Simulation summary

According to PBEsol+SOC, CsCl-type CoSi (space group Pm-3m) (+1% uniaxial strain along [001], other dimensions held) has a density of states N(E) averaged over approximately EF ± 0.2 eV of 0.892 states/eV per atom, a maximum spin magnetic moment on a single atom of 0.490 Bohr magnetons and a magnitude of the largest atomic orbital magnetic moment of 0.014 Bohr magnetons.
According to r2SCAN, Ba2 O3 Zn1 (space group Immm) (on the lattice of Sr2ZnO3) has a calculated bandgap of 0.7 eV.